Calculated properties

Compound  Space group  Case  Method  Remark  Electron effective mass [m_e]
Cu4ScInAl2S4Se4  C2  +2% biaxial strain in the (100) plane, other dimensions held  r2SCAN meta-GGA  -  0.20
BePb5S4Te2  P3m1  -  DFT (PBEsol)  -  0.40
potassium oxopentachloromolybdate(V)  I4mm  -  r2SCAN meta-GGA  doubtful  1.97
LaPS  Pnma  ε_[100] = +1.5%, uniaxial  r2SCAN meta-GGA  -  0.35
SrPtTeO6  P312  -  N12  doubtful  2.35
CsHI2  I4/mcm  -1.5% uniaxial strain along [100], other dimensions held  r2SCAN meta-GGA  -  0.67
C2H9N11O8  C2/c  under an applied pressure of 0.5 GPa  HSE06+D3(BJ)  -  4.79
C8H10P2  P21/c  -  r²SCAN+D3(BJ)  doubtful  1.81
Ge2N2O  Cmc21  under +2.25% shear between [100] and [010]  DFT (PBEsol)  -  0.32
TlHBr2  I4/mcm  under +3% shear between [110] and [001]  TASK  -  0.40
tungsten telluride  P-6m2  under biaxial strain of -0.5% in the (0001) plane  rev-vdW-DF2  -  0.45
CH3F  P21/c  under an applied pressure of 2 GPa  TASK  doubtful: the cells may differ in a second way, such as a distortion that only some of them made, so their differences needn't come from the stated change  1.23
Cs2PdF6  Fm-3m  -  DFT (PBEsol)  -  3.13
β-oxygen  -  under biaxial strain of +2% in the (0001) plane  HSE06+D3  -  2.70
RbNa2VO4  I-42m  at the lattice parameters of KNa2VO4  SCAN+rVV10  -  2.25
Cd2Zn3Se3Te2  R3m  -  r2SCAN meta-GGA  -  0.10